Computed values

crystal  space group  method  remark  total magnetic moment per atom [μB per atom]
TiMnF6  Fm-3m  r2SCAN  -  0.00
MoCaBa2O6  C2/m  r2SCAN+U  -  0.00
PbOsO3  Fd-3m  r2SCAN  -  0.00
MoCsCl4  P4/mmm  r2SCAN+U+rVV10  -  0.00
TlAlF4  Cmcm  r2SCAN  -  0.00
liberite (BeLi2SiO4)  -  PBE  -  0.00
Be4CuLi  F-43m  r2SCAN  -  0.00
ordered Cs0.5Li1.5Te  P-3m1  r2SCAN  -  0.00
SrSiF6  Cmc21  r2SCAN  -  0.00
Fe2TmSi2  I4/mmm  PBE  4f moments left out  0.00
W2ZrMn2I14  C2  r2SCAN+U+rVV10  -  0.00
MnBa2Na5Si2  Amm2  r2SCAN  -  0.00
PtNiSc2  Fm-3m  r2SCAN  -  0.00
Tl2TiCl6  Fm-3m  r2SCAN  -  0.00
V2ZnO4  Fd-3m  PBE  -  0.00
AlLi5Se4  P21/m  PBE  -  0.00